Task: estimate the DD-PBE0 on HSE06 geometries result for the vacancy–vacancy complex (V$_\text{Si}$–V$_\text{Si}$) in Si (silicon) (charge +1, spin 1/2, about C2h symmetry, nucleus: Si with 3 Si at 2.36 to 2.44 Å, 3.7 Å from the atom with the most spin, mean of 4 alike) (remark: the ground state is unsure; not the lowest state that a search found; the isotropic part lacks core polarization).
Answer: ²⁹Si isotropic hf coupling (A$_{xx}$ + A$_{yy}$ + A$_{zz}$)/3 -26.0 MHz and axial spin-dipolar term b of the ²⁹Si A-tensor (A∥ = a$_{iso}$ + 2b) 0.92 MHz

Task: estimate the PBEsol on HSE06 geometries result for the boron–fluorine complex (B$_\text{Si}$–F$_\text{i}$) in alpha-quartz silicon dioxide (charge -1, spin 1/2, about C1 symmetry, nucleus: Si with 1 F at 1.64 Å and 4 O at 1.64 to 1.85 Å, 1.66 Å from the atom with the most spin) (remark: the isotropic part lacks core polarization).
Answer: ²⁹Si isotropic hf coupling (A$_{xx}$ + A$_{yy}$ + A$_{zz}$)/3 38.1 MHz and axial spin-dipolar term b of the ²⁹Si A-tensor (A∥ = a$_{iso}$ + 2b) -1.72 MHz

Task: estimate the DD-PBE0 on HSE06 geometries result for interstitial nickel in 4H-silicon carbide (4H polytype, charge +1, spin 1/2, about Cs symmetry, nucleus: Si with 4 C at 1.85 to 2.00 Å and 1 Ni at 2.26 Å, 2.26 Å from the atom with the most spin) (remark: the isotropic part lacks core polarization).
Answer: ²⁹Si isotropic hf coupling (A$_{xx}$ + A$_{yy}$ + A$_{zz}$)/3 0.34 MHz and axial spin-dipolar term b of the ²⁹Si A-tensor (A∥ = a$_{iso}$ + 2b) -5.61 MHz

Task: estimate the r²SCAN on HSE06 geometries result for arsenic substituting for nitrogen in β-silicon nitride (charge -3, spin 1/2, on the N site with 3 Si at a mean 1.74 Å, about C1 symmetry, nucleus: Si with 4 N at 1.71 to 1.75 Å, 5.29 Å from the atom with the most spin) (remark: this charge is never the stable one; the isotropic part lacks core polarization).
Answer: ²⁹Si isotropic hf coupling (A$_{xx}$ + A$_{yy}$ + A$_{zz}$)/3 -15.1 MHz and axial spin-dipolar term b of the ²⁹Si A-tensor (A∥ = a$_{iso}$ + 2b) -0.60 MHz